Computed values

| Crystal | Symmetry | Case | Method | Remark | Result |
|---|---|---|---|---|---|
| reaction Rh(C2H4)2(Cp)* → Rh(C2H4)2* + (Cp)* on Rh(211) precovered with 7.9 O per nm² | - | 1.78 nm² cell | harmonic transition-state theory on r²SCAN+rVV10//rev-vdW-DF2 | the same calculation in rev-vdW-DF2 missed its lab check on clean surfaces' barriers; the layer rearranges into a higher form than its reference, and a lower one may exist; only an estimate, as no saddle converged; the slab's lower magnetic state isn't used; may be too fast, as any rise to the separated fragments isn't counted | log10 of the probability of reaction per impinging gas molecule at 300 °C, provided the layer does not block it 0.0 |
| a-InGaO (In:Ga = 1:1) | - | O atom (bonded to 1 In and 2 Ga; 2.94 Å from the defect) at an O vacancy holding one H (charge +1; as H on metal; the missing O was bonded to 1 In and 2 Ga; nearest metals Ga at 1.9 Å, In at 2.3 Å, Ga at 2.8 Å, In at 3.5 Å and In at 3.6 Å) | HSE06 on r²SCAN geometries | such values missed their lab check; a learned potential made the glass | ¹⁷O quadrupole coupling C_Q (eQV_zz/h) 5.77 MHz |
| ditantalum silicide | I4/mcm, no. 140 | free-standing [100] nanowire (d = 0.63 nm), 12 atoms per repeat, as Ta8Si4, 300 K, current along the wire | r²SCAN | not checked against measurements; magnetic here, unlike the bulk, perhaps spuriously | conductance in the ballistic limit 1.27 G₀; ballistic conductance per unit cross-sectional area 0.316 ×10¹⁵ S/m²; ballistic conductance per unit area relative to bulk 0.768; conductivity relative to bulk at the same constant relaxation time 0.785; majority-spin ballistic conductance fraction G$_{maj}$/(G$_{maj}$ + G$_{min}$) 51 % |
| zinc telluride | F-43m, no. 216 | Na_Zn at the perfect screw dislocation, Burgers vector 1/2⟨110⟩, line along ⟨110⟩, lowest core structure found, one defect per 17.3 Å of line | r²SCAN | - | shortest bond length of Na at the dislocation core in the -1 charge state 2.94 Å; Loewdin partial charge of the sodium atom at the dislocation core, for overall defect charge -1 0.60 e; lowest-energy site to core center distance (q = -1) 2.5 Å; Voronoi excess volume, before segregation, of its most favourable core site at charge -1 0.4 % |
| aqueous oxidation of the Si-Si bond of SiH(NH2)2-SiH3 (a cluster model of silicon-rich nitride) by HO2⁻ | - | 3 further explicit waters, etchant at 1 mol/L, an alternative to the lowest path found, multistep oxidation | ωB97M-V/C-PCM//B3LYP-D4 | this method missed its lab check | maximum Gibbs energy rise from the reactants or any minimum to a later transition state at 25 °C 52.5 kJ/mol |
| wurtzite GaN alloyed with Zn and Mo at 37.5% and 12.5% of the cation sites, respectively | - | stress-free, one quasi-random Ga24Zn18Mo6N48 cell | r²SCAN | not checked against measurements | lattice constant a 3.243 Å; c 5.247 Å |
| a-GaZnO (Ga:Zn = 5:1) | - | O atom (bonded to 2 Ga and 1 Zn; 3.32 Å from the defect) at an O vacancy holding two H (charge 0; as two H on metals; the missing O was bonded to 3 Ga; nearest metals Ga at 1.7 Å, Ga at 1.9 Å, Ga at 2.1 Å, Zn at 2.9 Å and Ga at 3.0 Å) | HSE06 on r²SCAN geometries | such values missed their lab check; a learned potential made the glass | ¹⁷O quadrupole coupling C_Q (eQV_zz/h) 5.06 MHz |
| MoO$_{3}$ on Mo(111) | - | 1.2 nm² cell | r²SCAN+rVV10//rev-vdW-DF2 | not checked against measurements; at best metastable in rev-vdW-DF2 | average E$_{ads}$ at 5.0 adsorbates/nm², negative for exothermic adsorption -6.75 eV |